Simulation summary

Compound	Symmetry	Case	Functional	Quasiparticle residue ZF at the Fermi surface in G₀W₀ starting from r2SCAN	Reduction in band dispersion at EF by G₀W₀ corrections to r²SCAN [%]	G0W0 occupied bandwidth (r2SCAN starting point) [eV]
TaNbO3F3	R3m	start: r²SCAN	G0W0 from r2SCAN	0.55	9	0.42